[MACE-MPA-0+D3(BJ) (machine-learned potential)] YSc2AlN4 (space group R3m, rhombohedral): heat of formation = -1.8 eV per atom